With r2SCAN, we obtain for InMg₃Sn₄ in P4/mmm, #123 an ε_2 at 3 eV excluding the intraband (Drude) term of 11 and an ε_2 at 5 eV excluding the intraband (Drude) term of 1.9.

With r2SCAN, we obtain for RuY in P6₃/mmc, #194 an ε_2 at 3 eV excluding the intraband (Drude) term of 19 and an ε_2 at 5 eV excluding the intraband (Drude) term of 6.9.

Calculations on Nb₂PdRh₉ in P4/mmm, #123 with r2SCAN yield an ε_2 at 0.5 eV excluding the intraband (Drude) term of 135, an ε_2 at 0.75 eV excluding the intraband (Drude) term of 95, an ε_2 at 1 eV excluding the intraband (Drude) term of 76, an ε_2 at 1.25 eV excluding the intraband (Drude) term of 55, an ε_2 at 1.5 eV excluding the intraband (Drude) term of 44 and an ε_2 at 2 eV excluding the intraband (Drude) term of 45.

Calculations on Mg₆Pd₅Sn in Immm, #71 with r2SCAN yield an ε_2 at 0.5 eV excluding the intraband (Drude) term of 96, an ε_2 at 0.75 eV excluding the intraband (Drude) term of 48, an ε_2 at 1 eV excluding the intraband (Drude) term of 25, an ε_2 at 1.25 eV excluding the intraband (Drude) term of 17, an ε_2 at 1.5 eV excluding the intraband (Drude) term of 12 and an ε_2 at 2 eV excluding the intraband (Drude) term of 10.

With r2SCAN, we obtain for AgBaInSn₂ in I4mm, #107 an ε_2 at 0.5 eV excluding the intraband (Drude) term of 26, an ε_2 at 0.75 eV excluding the intraband (Drude) term of 39, an ε_2 at 1 eV excluding the intraband (Drude) term of 24, an ε_2 at 1.25 eV excluding the intraband (Drude) term of 17, an ε_2 at 1.5 eV excluding the intraband (Drude) term of 13 and an ε_2 at 2 eV excluding the intraband (Drude) term of 16.

With r2SCAN, we obtain for MnNi₄ in I4/m, #87 an ε_2 at 0.5 eV excluding the intraband (Drude) term of 49, an ε_2 at 0.75 eV excluding the intraband (Drude) term of 47, an ε_2 at 1 eV excluding the intraband (Drude) term of 41, an ε_2 at 1.25 eV excluding the intraband (Drude) term of 38, an ε_2 at 1.5 eV excluding the intraband (Drude) term of 30 and an ε_2 at 2 eV excluding the intraband (Drude) term of 23.

Calculations on AgIrZn₆ in Pmm2, #25 with r2SCAN yield an ε_2 at 3 eV excluding the intraband (Drude) term of 16 and an ε_2 at 5 eV excluding the intraband (Drude) term of 6.7.

With r2SCAN, we obtain for Rh₉V₂W in R3̄m, #166 an ε_2 at 3 eV excluding the intraband (Drude) term of 31 and an ε_2 at 5 eV excluding the intraband (Drude) term of 7.4.

With r2SCAN, we obtain for BaCaGa₂ in Pnma, #62 an ε_2 at 3 eV excluding the intraband (Drude) term of 6.9 and an ε_2 at 5 eV excluding the intraband (Drude) term of 4.7.

Calculations on Au₃LaY in Cmcm, #63 with r2SCAN yield an ε_2 at 0.5 eV excluding the intraband (Drude) term of 70, an ε_2 at 0.75 eV excluding the intraband (Drude) term of 51, an ε_2 at 1 eV excluding the intraband (Drude) term of 43, an ε_2 at 1.25 eV excluding the intraband (Drude) term of 30, an ε_2 at 1.5 eV excluding the intraband (Drude) term of 23 and an ε_2 at 2 eV excluding the intraband (Drude) term of 9.7.

With r2SCAN, we obtain for Ag₂BaPd₃ in P6/mmm, #191 an ε_2 at 3 eV excluding the intraband (Drude) term of 10 and an ε_2 at 5 eV excluding the intraband (Drude) term of 4.9.

With r2SCAN, we obtain for V3Cr2Al in P4/mmm an ε_2 at 3 eV excluding the intraband (Drude) term of 29 and an ε_2 at 5 eV excluding the intraband (Drude) term of 8.6.